First-principles data

NH2⁻ formation from TiCl(NH2)3 by gas-phase DEA with loss of neutral TiCl(NH2)2
functional: r²SCAN-D4//ωB97X-D3(BJ)
remark: not checked against measurements
thermochemical threshold energy at 0 K: 3.08 eV

α-cristobalite SiO2(101) surface with a single-silanol density of 4.9 nm⁻², reaction O-Zr(NEtMe)3* + H2O → O-Zr(NEtMe)2(OH)* + HNEtMe (co-reactant's ligand exchange; following O-H* + Zr(NEtMe)4 → O-Zr(NEtMe)3* + HNEtMe; the grafted Zr is bonded to one O and one OH of the surface), 1.63 nm² supercell
functional: r²SCAN+rVV10
remark: not checked against measurements
adsorption energy before reaction (negative if bound): -0.79 eV
reaction energy (from the separated reactants to the separated products): -0.63 eV

gas-phase dissociative electron attachment e⁻ + SiF(NHMe) → Si(NHMe)⁻ + F
functional: ωB97M-V//ωB97X-D3(BJ)
remark: not checked against measurements; a ground state's spin is unsure
thermochemical threshold energy at 0 K: 6.42 eV

amorphous TiO2 with 4.1 OH per nm², HfCl4 adsorbed on a full inhibitor layer of ethanol (bound by EtOH + OH* → C2H5O* + H2O; 4.1 per nm²), 1.46 nm² cell, gas at 10 Pa
functional: transition-state theory on optB88-vdW//r²SCAN+rVV10
remark: not checked against measurements; one patch of a glass that a learned potential made; with estimated vibrations
log10 of the equilibrium fractional coverage by the intact molecule, ignoring reactions (250 °C): 0.0

clean Mo(110), MoCl5 adsorbed on a full inhibitor layer of benzenethiol (bound by PhSH → C6H5* + S* + ½ H2; 2.0 per nm²), surface cell area 1.54 nm²
functional: r²SCAN+rVV10
remark: not checked against measurements
molecular adsorption energy (negative if bound): -2.83 eV

Si substituting for Al at the coincidence interface of Al3Sc(111) with Ta-terminated WC-type TaN(0001), one solute atom per 0.87 nm², matched at 1:4 surface cells, rotated by 0°, TaN strained by -1.6% and -1.6%
functional: r2SCAN
remark: this method missed its lab check; an idealized interface, with no sites tried inside the TaN; the host has moments that may be an artifact; the conductor would break within itself first
Rice-Wang change in the work of separation per solute atom (negative if embrittling) (solute on the Al3Sc fracture surface): -0.23 eV
change in the work of separation per area (solute on the Al3Sc fracture surface): -0.04 J/m²

melt-quenched amorphous InGaZnO4 (quench rate 3 K/ps), Zn atom (bonded to 5 O; to 4 O without the defect; 2.82 Å from the defect) at interstitial H (charge +1; as a hydroxyl; nearest metals Ga at 2.5 Å, Zn at 2.7 Å, Zn at 2.7 Å, In at 2.8 Å and Zn at 2.8 Å)
functional: LAK on r²SCAN geometries
remark: such values missed their lab check; a learned potential made the glass
quadrupole coupling C_Q of ⁶⁷Zn: 33.6 MHz

interstitial O atom in the vicinity of the a-SiO2/a-InGaZnO4 interface, 3.2 Å into the amorphous InGaZnO4 from interface 2, bonded to 2 In + 1 O at charge +1, bonded to 3 In + 1 Zn at charge -2
functional: HSE06
remark: one site in one model; one charge is only metastable; the glass itself may hold the carrier; includes a wider rearrangement of the stack; this method missed its lab check
transition level above valence band of amorphous InGaZnO4 (0/-1): 3.10 eV
transition level below conduction band of amorphous InGaZnO4 (0/-1): -0.48 eV
transition level above valence band of amorphous SiO2 (0/-1): 4.27 eV
transition level below conduction band of amorphous SiO2 (0/-1): 3.20 eV

beta-SiC, point defect Gd_{Si}, in the q = -1 charge state
functional: r²SCAN + T-matrix
remark: not checked against measurements; the defect's scattering is probably a little low; a weak resonance can come from the cell's size
resonant phonon-scattering frequency: 3.3 THz

gaseous AsH(iPr), name: hydrido(isopropyl)arsenic
functional: B2GP-PLYP-D3(BJ)//ωB97X-D3(BJ)
remark: not checked against measurements
vertical ionization energy: 8.32 eV
adiabatic ionization energy (the cation is rearranged): 7.79 eV
vertical electron affinity: 0.89 eV
adiabatic electron affinity: 0.98 eV
anion vertical detachment energy: 0.97 eV

LaPt2Si2 (P4/nmm), r2SCAN structure
functional: PBEsol
product ρλ of resistivity and mean free path (constant mean free path, along a): 9.88 ×10⁻¹⁶ Ω m²
product ρλ of resistivity and mean free path (constant mean free path, along c): 30.1 ×10⁻¹⁶ Ω m²
product ρλ of resistivity and mean free path (constant mean free path, from the conductivity's mean over directions): 12.7 ×10⁻¹⁶ Ω m²

product complex of the gas-phase reaction CoCp2 + Si(OH)(NH2)3 → Co(OSi(NH2)3)Cp + CpH, doublet; second reactant: a molecular model of a silanol on nitride; surface modeled: silicon nitride
functional: ωB97X-D3(BJ)
Co-C distance (bond that the reaction breaks): 3.58 Å
Co-C Mayer bond order (bond that the reaction breaks): 0.00
H-O distance (bond that the reaction breaks): 2.41 Å
H-O Mayer bond order (bond that the reaction breaks): 0.03
Co-O distance (bond that the reaction forms): 1.88 Å
Co-O Mayer bond order (bond that the reaction forms): 0.65

scission of surface-bound CHC(C)O into surface-bound CCO and CH on Rh(211) predosed with O to 16.9 atoms/nm², supercell area of 1.07 nm²
functional: optB88-vdW//rev-vdW-DF2
remark: the same calculation in rev-vdW-DF2 missed its lab check on clean surfaces' barriers; the layer has a lower arrangement that the search missed; the surface itself rearranges; the layer rearranges into a higher form than its reference, and a lower one may exist; may include a further rebuilding of the surface; the layer is metastable
energy of the transition state less that on the clean surface, both relative to the gas: 1.67 eV

two-atom system of uncharged Ge and Nb in free space, lowest state found, φ defined by V(r) = (Z_1Z_2e²/4πε_0r)φ(r)
functional: scalar-relativistic r²SCAN
remark: not checked against measurements
screening function (1.3 Å apart): 0.00275
screening function (1.4 Å apart): 0.00187
screening function (1.5 Å apart): 0.00124
screening function (1.6 Å apart): 0.000776
screening function (1.8 Å apart): 0.000162
screening function (2 Å apart): -0.000141

the reaction HCOOH* → HCOO* + H* on Ru(0001)
functional: RPBE//rev-vdW-DF2
remark: not checked against measurements
reaction energy (each species adsorbed separately): -0.86 eV

the reaction H2* + F* → HF* + H* on Si-terminated C54-TiSi2(111)
functional: RPBE//rev-vdW-DF2
remark: not checked against measurements
reaction energy (each species adsorbed separately): 0.81 eV